First-principles data

## V at the Mo/TiN coincidence phase boundary, (110) plane of Mo against the Ti-terminated (111) plane of TiN, one solute atom per 0.98 nm², with TiN strained 0.2% and -2.7% to fit a 14:13 surface-cell match at 0.8° rotation
r²SCAN results
remark: not checked against measurements; an idealized interface, with no sites tried inside the TiN
lowest segregation energy, referenced to a substitutional site in bulk Mo (negative values favour segregation): 0.07 eV

## scandium at the Σ13 (510)[001] symmetric tilt boundary of body-centered cubic Mo, Mo substitutional site, 3.0 Å off the boundary plane, 1 solute/0.76 nm²
r²SCAN results
remark: this method missed its lab check
impurity segregation energy with respect to the substitutional position in bulk Mo (negative = attractive): 0.28 eV

## Au at the Mo(110)/Ru(0001) coincidence interface, 1.05 nm² of interface per solute atom, supercell with 15:16 surface cells, rotation angle 24.7°, in-plane strains in Ru of 3% and 0.9%
RPBE results
remark: not checked against measurements; an idealized interface, with no sites tried inside the Ru
lowest segregation energy, referenced to a substitutional site in bulk Mo (negative values favour segregation): -0.69 eV

## Hf at the coincidence interface of Mo(110) with β-Si3N4(0001), one solute atom per 1.05 nm², matched at 15:2 surface cells, rotated by 19.5°, Si3N4 strained by 3.6% and 1.5%
RPBE results
remark: not checked against measurements; an idealized interface, with no sites tried inside the Si3N4
lowest segregation energy, referenced to a substitutional site in bulk Mo (negative values favour segregation): -1.19 eV